BaMnAu2 [P4/mmm, #123], +1% biaxial strain parallel to (110)
functional: PBEsol
density of states within about 0.2 eV of the Fermi level: 0.672 states/eV per atom
mean Fermi velocity: 4.762 10⁵ m/s
spin polarisation near the Fermi level: -42.02 %
largest spin moment on one atom: 3.882 μB
energy relative to the unstrained cell: 1.820 meV/atom
mean in-plane stress, positive in tension: 1.399 GPa

Zn3CTe [Pmmm, #47], at 16 gigapascals
functional: PBE
density of states within about 0.2 eV of the Fermi level: 0.198 states/eV per atom

Hf2Ag [I4/mmm]
functional: LDA
density of states within about 0.2 eV of the Fermi level: 0.428 states/eV per atom
mean Fermi velocity: 4.705 10⁵ m/s

CoAl [P2_13, #198], +3.6% biaxial strain parallel to (111)
functional: PBEsol
density of states within about 0.2 eV of the Fermi level: 0.895 states/eV per atom
energy relative to the unstrained cell: 26.77 meV/atom
mean in-plane stress, positive in tension: 9.503 GPa